Calculated properties

LAK on r2SCAN geometries gives an O atom (bonded to 3 In and 1 Ga; 3.88 Å from the defect) at interstitial H (charge -1; as a hydroxyl; nearest metals Ga at 2.7 Å, Ga at 2.7 Å, In at 2.8 Å, In at 2.8 Å and Ga at 3.2 Å) in amorphous ternary oxide containing indium and gallium in a mole ratio of 3 to 1 (remark: such values missed their lab check; a learned potential made the glass; metals trap two of the electrons, and in HSE06 such forms are almost never as stable as charge +1; includes a lasting rearrangement of the glass) a NQCC C_Q for ¹⁷O of 2.33 MHz. HSE06 on r2SCAN geometries predicts that an O atom (bonded to 3 Ga; 3.61 Å from the defect) (the higher in coupling of 2 such) at interstitial H (charge -1; as a hydroxyl; nearest metals Ga at 2.3 Å, Ga at 2.5 Å, Ga at 2.7 Å, Ga at 2.8 Å and Ga at 3.0 Å) in a-Ga2O3 (remark: such values missed their lab check; a learned potential made the glass; metals trap two of the electrons; includes a lasting rearrangement of the glass) has a NQCC C_Q for ¹⁷O of 5.87 MHz. LAK on r2SCAN geometries gives an O atom (bonded to 1 Ga and 3 Zn at 1.93 to 2.00 Å) in amorphous ternary oxide containing gallium and zinc in a mole ratio of 1 to 1 (defect-free, melt-quenched sample 5) (remark: such values missed their lab check; a learned potential made the glass) a NQCC C_Q for ¹⁷O of 3.13 MHz. LAK on r2SCAN geometries predicts that an O atom (bonded to 3 In and 1 Ga; 2.95 Å from the defect) at an O vacancy holding two H (charge 0; as two H on metals; the missing O was bonded to 3 In and 1 Ga; nearest metals In at 2.1 Å, Ga at 2.2 Å, In at 2.4 Å, In at 2.4 Å and Ga at 3.7 Å) in amorphous In-Ga-Zn-O (In:Ga:Zn = 3:2:1) (remark: such values missed their lab check; a learned potential made the glass) has a NQCC C_Q for ¹⁷O of 4.61 MHz. HSE06 on r2SCAN geometries predicts that an O atom (bonded to 3 In and 1 Zn; 3.67 Å from the defect) at an O vacancy holding one H (charge -1; as H on metal; the missing O was bonded to 3 In; nearest metals In at 1.7 Å, In at 2.0 Å, In at 2.3 Å, In at 2.9 Å and Zn at 3.4 Å) in amorphous In-Zn oxide (In:Zn = 5:1) (remark: such values missed their lab check; a learned potential made the glass; the structure isn't a minimum in HSE06; it may ionize in a larger cell; metals trap two of the electrons, and in HSE06 such forms are almost never as stable as charge +1; the sign means little, as η is near 1) has a NQCC C_Q for ¹⁷O of -2.22 MHz. HSE06 on r2SCAN geometries predicts that an O atom (neighbours Ga at 1.81 Å (which has 4 O), Ga at 1.83 Å (4 O), Zn at 2.08 Å (5 O); 2.68 Å from the defect) at an O vacancy (charge 0; the missing O was bonded to 3 Ga; nearest metals Ga at 1.6 Å, Ga at 1.7 Å, Ga at 2.3 Å, Ga at 3.2 Å and Ga at 3.3 Å) in amorphous Ga-Zn oxide (Ga:Zn = 5:1) (remark: such values missed their lab check; a learned potential made the glass; includes a lasting rearrangement of the glass; the sign means little, as η is near 1) has a NQCC C_Q for ¹⁷O of 4.59 MHz and an EFG asymmetry parameter η of 0.93. HSE06 on r2SCAN geometries predicts that an O atom (bonded to 3 Ga; 2.70 Å from the defect) at interstitial H (charge -1; as a hydroxyl; nearest metals Ga at 2.5 Å, Zn at 2.5 Å, Ga at 2.5 Å, Ga at 2.5 Å and Ga at 2.7 Å) in amorphous In-Ga-Zn-O (In:Ga:Zn = 1:4:1) (remark: such values missed their lab check; a learned potential made the glass; metals trap two of the electrons, and in HSE06 such forms are almost never as stable as charge +1; includes a lasting rearrangement of the glass) has a NQCC C_Q for ¹⁷O of 5.66 MHz. HSE06 on r2SCAN geometries gives an O atom (bonded to 3 Ga; 3.86 Å from the defect) at an O vacancy (charge +2; the missing O was bonded to 1 In and 2 Ga; nearest metals In at 2.1 Å, Ga at 2.2 Å, Ga at 2.4 Å, Ga at 3.0 Å and Ga at 3.7 Å) in amorphous ternary oxide containing indium and gallium in a mole ratio of 1 to 2 (remark: such values missed their lab check; a learned potential made the glass; includes a lasting rearrangement of the glass) a NQCC C_Q for ¹⁷O of 5.85 MHz. HSE06 on r2SCAN geometries predicts that an O atom (bonded to 2 In and 2 Zn; 3.28 Å from the defect) at an O vacancy holding one H (charge -1; as H on metal; the missing O was bonded to 1 In and 2 Zn; nearest metals Zn at 1.8 Å, In at 1.9 Å, Zn at 1.9 Å, In at 3.1 Å and Ga at 3.5 Å) in amorphous In-Ga-Zn-O (In:Ga:Zn = 3:1:2) (remark: such values missed their lab check; a learned potential made the glass; it may ionize in a larger cell; metals trap two of the electrons, and in HSE06 such forms are almost never as stable as charge +1) has a NQCC C_Q for ¹⁷O of -2.40 MHz. LAK on r2SCAN geometries gives an O atom (bonded to 2 Ga and 1 Zn at 1.81 to 2.11 Å) in amorphous In-Ga-Zn oxide (In:Ga:Zn = 2:3:1) (defect-free, quenched sample 3) (remark: such values missed their lab check; a learned potential made the glass) a NQCC C_Q for ¹⁷O of -4.10 MHz. DFT-r2SCAN gives an O atom (bonded to 2 In and 1 Zn; to 3 In and 1 Zn without the defect; 3.95 Å from the defect) at an O vacancy with one H 2.0 Å away (charge -1; as H on metal; the missing O was bonded to 3 In and 1 Zn; the metals nearest to the vacant site are Zn at 1.5 Å, In at 2.0 Å, In at 2.3 Å, In at 2.8 Å and In at 3.0 Å) in amorphous ternary oxide containing indium and zinc in a mole ratio of 1 to 1 (remark: such values missed their lab check; a learned potential made the glass; it may ionize in a larger cell; metals trap two of the electrons, and in HSE06 such forms are almost never as stable as charge +1) a NQCC C_Q for ¹⁷O of 4.83 MHz and an EFG asymmetry parameter η of 0.54. DFT-r2SCAN gives an O atom (bonded to 4 In; 3.26 Å from the defect) at interstitial H (charge +1; as a hydroxyl; nearest metals In at 2.7 Å, In at 2.8 Å, Zn at 2.9 Å, Zn at 2.9 Å and Ga at 3.1 Å) in amorphous In-Ga-Zn-O (In:Ga:Zn = 1:1:2) (remark: such values missed their lab check; a learned potential made the glass) a NQCC C_Q for ¹⁷O of -3.59 MHz and an EFG asymmetry parameter η of 0.16. DFT-r2SCAN gives an O atom (bonded to 1 In, 1 Ga and 2 Zn; 3.09 Å from the defect) at an O vacancy holding one H (charge -1; as H on metal; the missing O was bonded to 2 In and 1 Ga; nearest metals Ga at 1.6 Å, In at 1.6 Å, In at 2.8 Å, Ga at 3.2 Å and Zn at 3.5 Å) in amorphous In-Ga-Zn-O (In:Ga:Zn = 2:1:2) (remark: such values missed their lab check; a learned potential made the glass; it may ionize in a larger cell; metals trap two of the electrons, and in HSE06 such forms are almost never as stable as charge +1; the sign means little, as η is near 1) a NQCC C_Q for ¹⁷O of -1.62 MHz and an EFG asymmetry parameter η of 0.93. DFT-r2SCAN predicts that an O atom (bonded to 3 In and 1 Ga; 3.71 Å from the defect) at interstitial H (charge +1; as a hydroxyl; nearest metals In at 2.4 Å, Zn at 2.6 Å, In at 2.6 Å, In at 2.9 Å and Ga at 3.0 Å) in amorphous In-Ga-Zn-O (In:Ga:Zn = 3:1:1) (remark: such values missed their lab check; a learned potential made the glass) has a NQCC C_Q for ¹⁷O of 1.00 MHz and an EFG asymmetry parameter η of 0.49. LAK on r2SCAN geometries predicts that an O atom (bonded to 1 In, 1 Ga and 1 Zn at 1.88 to 2.21 Å) in amorphous In-Ga-Zn oxide (In:Ga:Zn = 1:3:2) (defect-free, quenched sample 6) (remark: such values missed their lab check; a learned potential made the glass) has a NQCC C_Q for ¹⁷O of -3.43 MHz. DFT-r2SCAN predicts that an O atom (bonded to 3 Ga; 3.09 Å from the defect) at an O vacancy holding one H (charge +1; as H on metal; the missing O was bonded to 3 Ga; nearest metals Ga at 1.8 Å, Ga at 1.9 Å, Ga at 2.9 Å, Ga at 3.5 Å and Zn at 3.5 Å) in amorphous Ga-Zn oxide (Ga:Zn = 2:1) (remark: such values missed their lab check; a learned potential made the glass) has a NQCC C_Q for ¹⁷O of 5.46 MHz and an EFG asymmetry parameter η of 0.66. LAK on r2SCAN geometries gives an O atom (bonded to 3 In and 1 Ga; 2.69 Å from the defect) at an O vacancy (charge +2; the missing O was bonded to 2 In and 2 Ga; nearest metals Ga at 2.3 Å, Ga at 2.3 Å, In at 2.4 Å, In at 2.4 Å and In at 3.6 Å) in amorphous ternary oxide containing indium and gallium in a mole ratio of 2 to 1 (remark: such values missed their lab check; a learned potential made the glass) a NQCC C_Q for ¹⁷O of 2.47 MHz. DFT-r2SCAN gives an O atom (bonded to 1 In and 2 Ga; 1.70 Å from the defect) at interstitial H (charge -1; as a hydroxyl; nearest metals Ga at 2.4 Å, In at 2.6 Å, Ga at 2.6 Å, Ga at 2.9 Å and In at 3.2 Å) in amorphous ternary oxide containing indium and gallium in a mole ratio of 1 to 5 (remark: such values missed their lab check; a learned potential made the glass; metals trap two of the electrons, and in HSE06 such forms are almost never as stable as charge +1; includes a lasting rearrangement of the glass) a NQCC C_Q for ¹⁷O of 4.49 MHz and an EFG asymmetry parameter η of 0.64. DFT-r2SCAN predicts that an O atom (bonded to 4 In; 3.13 Å from the defect) (the lower in coupling of 2 such) at interstitial H (charge -1; as a hydroxyl; nearest metals In at 2.5 Å, In at 2.6 Å, In at 2.7 Å, In at 2.9 Å and In at 3.0 Å) in a-In2O3 (remark: such values missed their lab check; a learned potential made the glass; it may ionize in a larger cell; metals trap two of the electrons, and in HSE06 such forms are almost never as stable as charge +1) has a NQCC C_Q for ¹⁷O of -2.87 MHz and an EFG asymmetry parameter η of 0.74. HSE06 on r2SCAN geometries predicts that an O atom (bonded to 1 In and 2 Zn; 3.74 Å from the defect) at interstitial H (charge +1; as a hydroxyl; nearest metals Zn at 2.4 Å, Zn at 2.5 Å, Zn at 2.5 Å, Zn at 2.6 Å and In at 2.7 Å) in amorphous ternary oxide containing indium and zinc in a mole ratio of 1 to 5 (remark: such values missed their lab check; a learned potential made the glass) has a NQCC C_Q for ¹⁷O of 5.42 MHz. LAK on r2SCAN geometries predicts that an O atom (bonded to 1 In, 1 Ga and 1 Zn; 2.99 Å from the defect) at interstitial H (charge -1; as a hydroxyl; nearest metals Zn at 2.6 Å, In at 2.6 Å, Ga at 2.6 Å, Zn at 2.6 Å and Ga at 2.7 Å) in amorphous In-Ga-Zn-O (In:Ga:Zn = 5:1:3) (remark: such values missed their lab check; a learned potential made the glass; it may ionize in a larger cell; metals trap two of the electrons, and in HSE06 such forms are almost never as stable as charge +1; includes a lasting rearrangement of the glass) has a NQCC C_Q for ¹⁷O of 4.67 MHz. LAK on r2SCAN geometries predicts that an O atom (bonded to 2 In and 2 Ga; 2.61 Å from the defect) at an O vacancy (charge 0; the missing O was bonded to 3 In and 1 Ga; nearest metals In at 1.6 Å, In at 2.0 Å, Ga at 2.4 Å, In at 2.4 Å and In at 3.7 Å) in amorphous ternary oxide containing indium and gallium in a mole ratio of 1 to 1 (remark: such values missed their lab check; a learned potential made the glass) has a NQCC C_Q for ¹⁷O of -3.63 MHz. HSE06 on r2SCAN geometries gives an O atom (bonded to 2 In and 1 Zn; 2.91 Å from the defect) at an O vacancy with one H 3.2 Å away (charge -1; as H on metal; the missing O was bonded to 4 Zn; the metals nearest to the vacant site are Zn at 1.5 Å, Zn at 1.6 Å, Zn at 2.0 Å, Zn at 2.7 Å and Zn at 3.2 Å) in amorphous ternary oxide containing indium and zinc in a mole ratio of 1 to 3 (remark: such values missed their lab check; a learned potential made the glass; it may ionize in a larger cell; metals trap two of the electrons, and in HSE06 such forms are almost never as stable as charge +1) a NQCC C_Q for ¹⁷O of 5.73 MHz. DFT-r2SCAN predicts that an O atom (bonded to 3 In; 1.84 Å from the defect) at an O vacancy holding two H (charge +2; as one H on metal and a hydroxyl; the missing O was bonded to 4 In; nearest metals In at 2.1 Å, In at 2.3 Å, In at 2.3 Å, In at 2.7 Å and Zn at 3.7 Å) in amorphous ternary oxide containing indium and zinc in a mole ratio of 2 to 1 (remark: such values missed their lab check; a learned potential made the glass) has a NQCC C_Q for ¹⁷O of 4.70 MHz and an EFG asymmetry parameter η of 0.36.